## Hg3SiS2F6 (space group P-3m1)
r2SCAN+rVV10 results
energy of formation: -1.99 eV/atom

## NbPd15Zn4 (space group P4/mmm)
r2SCAN meta-GGA results
resistivity times mean free path along worst axis: 32.4 ×10⁻¹⁶ Ω m²

## RuMgGe (space group P4/nmm)
r2SCAN meta-GGA results
computed band gap: 0.00 eV

## CuSc6Se2 (space group P-62m)
r2SCAN meta-GGA results
elastic constant (C11): 138 GPa
elastic constant (C12): 64.5 GPa
elastic constant (C13): 48.0 GPa
elastic constant (C33): 125 GPa
elastic constant (C44): 64.4 GPa

## Sn4Co2Sc3 (space group C2/m)
r2SCAN meta-GGA results
elastic constant (C46): 4.9 GPa

## Mg2AuAlSe4 (space group I-42m)
r2SCAN+rVV10 results
electron density of states mass: 0.18 m_e
effective density of conduction states at 300 K: 1.9e+18 per cm³
distance to the next conduction band: 1.17 eV
hole mass: 2.5 m_e
hole density of states mass: 6.1 m_e
effective density of valence states at 300 K: 3.8e+20 per cm³

## Ga2Co3Sr (space group P6/mmm)
r2SCAN meta-GGA results
computed band gap: 0.00 eV

## CsK2ZnF6 (space group P21/c)
r2SCAN meta-GGA results
energy of formation: -2.59 eV/atom

## Al2Zn2La (space group I4/mmm)
r2SCAN meta-GGA results
interband ε2 (3 eV): 17
interband ε2 (5 eV): 7.6

## CdBaS2 (space group Pnma)
r2SCAN+rVV10 results
elastic constant (C44): 30.6 GPa
elastic constant (C55): 13.5 GPa
elastic constant (C66): 27.5 GPa

## Sn2Mn3 (space group R-3m)
r2SCAN meta-GGA results
energy of formation: -0.05 eV/atom

## AlCu2Ac (space group R-3m)
r2SCAN meta-GGA results
electrons per atom (filled shells, Al 3p): 2.6
band centre from the Fermi level (filled shells, Al 3p): -2.68 eV

## C8H21NO3Se (space group P-1)
r2SCAN with spin–orbit coupling results
valence spin splitting: 0.00 meV
valence spin splitting coefficient α: 0.00 eV Å
conduction spin splitting: 0.00 meV
conduction spin splitting coefficient α: 0.00 eV Å

## Zr6ON2 (space group Pnnm)
HSE06 hybrid DFT results
computed band gap: 0.00 eV

## VEuO4 (space group I4_1/a)
r2SCAN meta-GGA results
field gradient Vzz (V): 4.28 ×10²¹ V/m²
field gradient's asymmetry (V): 0.00
quadrupole coupling size (V): 5.38 MHz
highest NQR line (V): 1.15 MHz
field gradient Vzz (O): 2.89 ×10²¹ V/m²
field gradient's asymmetry (O): 0.70

## Pd4Au5Ga (space group C2/m)
r2SCAN meta-GGA results
shear modulus: 39.5 GPa
Young's modulus: 109 GPa
Poisson ratio: 0.39
density: 15.2 g/cm³
hydrostatic bulk modulus: 160 GPa
universal anisotropy index: 1.5